We ran r2SCAN+rVV10 on the band of the rock of CH3 bonded to C (mixed with the rock of CH2 bonded to C and O; the highest in wavenumber of 3 such; 3 modes per cell) at the reacting site after the step O-H* + Hf(OEt)4 → O-Hf(OEt)3* + EtOH on OH-terminated α-cristobalite SiO<sub>2</sub>(101) with 4.9 single Si-OH groups per nm² (A<sub>cell</sub> = 1.6 nm²) (remark: not checked against measurements; the product may have lower forms) and found that its infrared intensity (per cell, field normal to the surface) is 16 km/mol.
We ran r2SCAN+rVV10 on the band of the Al-O stretch of O bonded to Al and Hf (one mode per cell) at the reacting site after the step HfCl3* → HfCl2* + Cl* (earlier: HfCl4 dissociates at its bond to Cl) on bare (0001) surface of α-Al<sub>2</sub>O<sub>3</sub> (A<sub>cell</sub> = 1.4 nm²) (remark: not checked against measurements; other bonds also changed, which the equation doesn't show; the product may have lower forms; less sure, as it couples to atoms that were held) and found that its infrared intensity (per cell, field normal to the surface) is 67 km/mol.
When the band of the in-plane vibration of H bonded to three Ru (the 2nd highest in wavenumber of 3 such; one mode per cell) at the reacting site after the step SiH2Cl* → SiH2* + Cl* (earlier: SiH2Cl2 dissociates at its bond to Cl) on bare Ru(0001) surface (A<sub>cell</sub> = 1.0 nm²) is calculated with rev-vdW-DF2 (remark: not checked against measurements; two H had left the Si atom beforehand, which the equation doesn't show; the product may have lower forms), the infrared intensity (per cell, field normal to the surface) is 0.1 km/mol.
We ran r2SCAN+rVV10 on the band of the symmetric N-H stretch of weakly hydrogen-bonded NH2 bonded to Al (3 modes per cell) at the reacting site before the step N-H* + Hf(NEtMe)4 → N-Hf(NEtMe)3* + HNEtMe on AlN(10-10), with one NH2 on each top Al and one H on each top N (0.9 nm² cell) (remark: not checked against measurements) and found that its infrared intensity (per cell, field normal to the surface) is 0.7 km/mol.